DFT results

Pd (Fm-3m, cubic), (110) surface, 12.5 Å film / PBE (remark: doubtful) / average DOS within approximately ±0.2 eV of the Fermi level: 2.309 states/eV per atom
Ti, (11-20) slab, about 9 Å thick / rSCAN (remark: doubtful) / average DOS within approximately ±0.2 eV of the Fermi level: 0.827 states/eV per atom
CuO (P4$_{2}$/mmc, tetragonal), (101) surface, 10.1 Å film / PBE+D3(BJ) / average DOS within approximately ±0.2 eV of the Fermi level: 0.604 states/eV per atom
AuCdSn2, (10-10) film, about 12 Å thick (on the ordered crystal's own axes), with Si for the outermost Sn / PBE (remark: doubtful) / average DOS within approximately ±0.2 eV of the Fermi level: 0.395 states/eV per atom
corundum-type Ti$_{2}$O$_{3}$ (R-3c, rhombohedral) / PBE+U (remark: doubtful) / average DOS within approximately ±0.2 eV of the Fermi level: 0.257 states/eV per atom
AuAg (R-3m, rhombohedral), (11-20) surface, 5.9 Å film / PBE (remark: doubtful) / average DOS within approximately ±0.2 eV of the Fermi level: 0.409 states/eV per atom
Ga2NAs (R3m) / PBE / average DOS within approximately ±0.2 eV of the Fermi level: 0.174 states/eV per atom
RhPt (R-3m, rhombohedral), (11-20) surface, 8.3 Å film / PBE / average DOS within approximately ±0.2 eV of the Fermi level: 1.890 states/eV per atom